Ni2GeSb [P-6m2]
functional: DFT-LDA
⟨v_F⟩: 6.301 10⁵ m/s